Calculated properties

[r2SCAN meta-GGA] stannite Cu2CdGeTe4, point defect Rh_{Cd}, 1 out of 4: lattice constant a = 6.161 Å, lattice constant c = 11.84 Å, doped-site bond distance d_avg, averaged over the 4 nearest neighbours = 2.562 Å, per-atom volume change ΔV/V0 = -2.002 %
[DFT-LDA] Ga4TeS3 in Cm, Se substituting for S (site 1 of 3), 1 in 12 (remark: doubtful: it includes the strain energy of another functional's geometry): energy of substitution = 0.31 eV
[DFT (PBEsol)] Cu2AlBS4(100) surface in I-4, tetragonal, 7.6 Å slab: electron affinity χ = 4.62 eV
[OFR2] Y3GaO in Pm-3m, cubic, point defect Ga_{Y}⁰, 40 atoms per supercell: DOS near EF (about ±0.4 eV) = 0.586 states/eV per atom
[r2SCAN meta-GGA] Ga3Al5As4Sb4 in R3m, rhombohedral, point defect Bi_{Sb} (site 4 of 4), 1 out of 12: lattice constant a = 4.192 Å, lattice constant c = 82.32 Å, doped-site bond distance d_avg, averaged over the 4 nearest neighbours = 2.676 Å, per-atom volume change ΔV/V0 = 0.366 %
[DD-r2SCANH] BaTiO3 in C222_1, orthorhombic: computed largest spacing between adjacent energy levels near the Fermi level = 4.178 eV, computed E_gap (HOMO-LUMO) = 4.178 eV [experimental value: BaTiO3 (perovskite, P4mm): band gap 3.3 eV (approximate)]
[HSE06 hybrid DFT] Ga2AlSb3 in P63mc, (10-10) surface, 7.5 Å film: surface energy = 0.48 J m-2
[DFT (PBEsol)] Fe9CoPt2 in P4/mmm, tetragonal: DOS near EF (about ±0.4 eV) = 0.828 states/eV per atom, spin polarization near the Fermi level = -38.85 %, maximum atom-resolved spin moment = 2.820 μB
[TPSS] Hf2TiTaS2Te5Se in Pm, monoclinic (remark: doubtful: it includes the strain energy of another functional's geometry): ΔE_mix vs. Pm Hf3TaS2Te5Se and Pm Ti3TaS2Te5Se = -6.095 meV atom⁻¹
[rVV10] Pd4Ag in Immm: DOS near EF (about ±0.2 eV) = 1.721 states/eV per atom
[r2SCAN+rVV10] Ru2Al3 in I4/mmm, Ni substituting for Al (next to 9 Al and 5 Ru), 1 in 27: energy of substitution = 1.79 eV
[optB86b-vdW] Cu3SbSe4 in I-42m, Ag substituting for Cu (site 1 of 2), 1 in 12 (remark: doubtful: it includes the strain energy of another functional's geometry): energy of substitution = 0.34 eV
[OFR2] Mg2NbPd3(101) surface in P4/mmm, tetragonal, 14.1 Å slab (remark: doubtful: it includes the strain energy of another functional's geometry): surface energy = 1.77 J m-2
[DFT (PBEsol)] WMoS3Se, point defect V_{Se}⁰ in a sheet, 36 atoms per supercell (remark: doubtful): IP = 5.89 eV
[OFR2] tetragonal SiS2 in I-42d, tetragonal, point defect W_{Si}, 1 out of 8: median optical excitation energy = 5.674 eV
[vdW-DF2] Fe2CoNi in Pmmm, (110) surface, 6.1 Å film: computed Eg = 0.00 eV
[HSE06 hybrid DFT] CaAg2ZnF8 in C2/m, monoclinic, point defect Cu_{i}⁰, 24 atoms per supercell: DOS near EF (about ±0.4 eV) = 0.111 states/eV per atom, spin polarization near the Fermi level = -78.23 %, cell spin magnetic moment = 3 μB, maximum atom-resolved spin moment = 0.824 μB
[DFT (PBEsol)] MgNi4As2 in P42/mnm: DOS near EF (about ±0.4 eV) = 0.613 states/eV per atom
[HSE06 hybrid DFT] Mo3S2Se4, point defect V_{Se}⁰ (site 1 of 4) in a sheet, 27 atoms per supercell: computed largest spacing between adjacent energy levels near the Fermi level = 1.577 eV, computed E_gap (HOMO-LUMO) = 1.577 eV
[rVV10] Cu2InBi2Se2O4 in I4/mmm: lattice constant a = 3.878 Å, lattice constant c = 25.10 Å
[r2SCAN meta-GGA] YRhZn(10-10) surface in P-62m, hexagonal, 12.2 Å slab: work function = 3.08 eV
[PET-MAD-S 1.6 (machine-learned potential)] Ag4Zn3 in I4/mmm, tetragonal, point defect V_{Ag}⁰ (site 1 of 2), 35-atom supercell, Zn-rich conditions (remark: doubtful: it relaxed to a cell whose proportions differ from the given one's by over 8%): defect formation energy = 0.61 eV
[r2SCAN meta-GGA] omega-phase Ti, point defect Bi_{Ti} (11-fold site), 1 out of 36: lattice constant a = 4.597 Å, lattice constant c = 2.830 Å, doped-site bond distance d_avg, averaged over the 11 nearest neighbours = 2.939 Å, per-atom volume change ΔV/V0 = 1.488 %
[MS0] Ba5V5O14 in P-3m1, trigonal, point defect Ca_{Ba} (9-fold site), 1 out of 5: DOS near EF (about ±0.4 eV) = 0.233 states/eV per atom, spin polarization near the Fermi level = 99.32 %, cell spin magnetic moment = 7.002 μB, maximum atom-resolved spin moment = 2.139 μB
[GW (G0W0 from r2SCAN)] CsCaMnCl6 in C2, monoclinic, point defect O_{Cl} (site 1 of 3), 1 out of 18: computed E_gap (HOMO-LUMO) = 2.881 eV
[r2SCAN meta-GGA] In6GaAlP8 in R3m, rhombohedral, point defect Li_{i}⁰, 48 atoms per supercell: displacement d_max of the most displaced host atom = 0.095 Å
[r2SCAN meta-GGA] Al7P5As2 in R3m, Ge substituting for As (site 1 of 2), 1 in 8: lattice constant a = 3.909 Å, lattice constant c = 67.39 Å, doped-site bond distance d_avg, averaged over the 4 nearest neighbours = 2.450 Å, per-atom volume change ΔV/V0 = 0.152 %
[DFT-LDA] CrCo5, (100)-oriented slab, ~7 Å thick ({110} of the parent cubic lattice), outermost Co replaced by Mn (remark: doubtful): work function = 3.71 eV
[HISS] Hf6HgPb2 in P-62m, hexagonal: mean atomic volume = 22.4 A^3/atom
[r2SCAN+SOC] Pd3Sn(100) surface in I4/mmm, tetragonal, 6.1 Å slab: work function = 4.63 eV
[r2SCAN+D3(BJ)] stage-2 lithiated graphite (LiC12): heat of formation = -0.10 eV/atom
[HSE06 hybrid DFT] Ca2HfTaN4 in P2/m, monoclinic, point defect P_{N} (next to 3 Ca, 2 Hf and 1 Ta), 1 out of 16: DOS near EF (about ±0.4 eV) = 0.172 states/eV per atom